[DFT (r2SCAN)] As2Si2TaV [P4mm, No. 99]: DOS within ~0.4 eV of E_F = 0.243 states/eV per atom
[hybrid DFT (HSE06)] GaPd2RhSc4 [R-3m, No. 166], Cu-on-Pd substitution, 1-in-8 replacement: DOS within ~0.4 eV of E_F = 0.427 states/eV per atom